When W3Au5 (Im-3m) is calculated with optB88-vdW, the calculated band gap is 0.00 eV.